With HSE06@PBE, we obtain for Ge2SiN4 (Pm) (biaxially strained by +1% in the (001) plane) a calculated electronic band gap of 4.27 eV.
With MS2, we obtain for Mg5Pb (R32) a calculated electronic band gap of 0.00 eV.
Calculations on the zirconium aluminum nitride ZrAlN2 (P-3m1) with DFT-PBE yield a mass density of 5.706 g/cc, a mean nearest-neighbor separation of 2.153 Å, a lattice parameter a of 3.019 Å, a cell parameter along the c axis of 5.393 Å and a mean bond length between the Al site and its 6 nearest neighbours of 2.099 Å.
With DFT-HSE06, we obtain for the magnesium tin titanium oxide Mg2SnTiO6 (P4/mmm) a calculated electronic band gap of 2.46 eV.
With r2SCAN+D3(BJ), we obtain for tetrabromosilane (P2_1/c) (+1.5% (100) biaxial strain, out-of-plane dimension fixed) a mean nearest-neighbor separation of 2.195 Å, a distance from silicon to the closest atom in its first coordination shell of 2.193 Å and a first-shell Si bond distance (max.) of 2.197 Å.
Calculations on a sheet of W2Mo2S7Se (+2% biaxial strain in its plane) with DFT-PBEsol (remark: doubtful) yield an E_vac − E_VBM of 5.57 eV.
With DFT-PBE, we obtain for rocksalt lithium chloride (uniaxial strain ∥ [001]: +0.8%) a calculated electronic band gap of 6.22 eV. Measurements on unstrained LiCl (rock salt, Fm-3m) find a band gap of 9.4 eV (mostly low-temperature values).
With DFT-PBE, we obtain for PdNiSi2 (P21) (+0.5% biaxial strain in the (010) plane) a first-shell Pd bond distance (max.) of 3.054 Å and a strain perpendicular to the (010) plane of -0.853 %.
Calculations on ordered Ba0.5Sr0.5F2 (P4/mmm) (biaxially strained by +1% in the (100) plane) with PET-MAD-S 1.6 (machine-learned potential) yield a volume per atom of 18.2 Å³ per atom.
With DFT-r2SCAN, we obtain for KTaO3 (Pm-3m) (-1% biaxial strain in the (001) plane) (remark: doubtful) a hole effective mass (harmonic mean over directions) of 1.451 mₑ.
With DFT-PBEsol, we obtain for Al3Ga3N4As2 (P3m1) (+2.4% biaxial strain in the (0001) plane) a volume per atom of 14.6 Å³ per atom.
With DFT-r2SCAN, we obtain for a two-dimensional crystal of BeSiCS a calculated smallest direct gap of 2.066 eV.
Calculations on Na3Tl2CoO4 (Pmn21) with PBE+U yield a largest atomic spin magnetic moment of 2.920 μ_B.
Calculations on the strontium aluminum lead oxide SrAl2PbO6 (P4/mmm) with revTPSS yield a volume per atom of 10.8 Å³ per atom.
With DFT-PBE, we obtain for Hf3ZrO8 (Amm2) (+1.5% biaxial strain in the (001) plane, other dimensions held) a mean nearest-neighbor separation of 2.079 Å, a distance from hafnium to the closest atom in its first coordination shell of 2.074 Å and a first-shell Hf bond distance (max.) of 2.079 Å.
With DFT-PBEsol, we obtain for the yttrium scandium aluminum nitride YScAlN3 (C2/m) (remark: doubtful: it includes the strain energy of another functional's geometry) a formation energy of -1.66 eV per atom.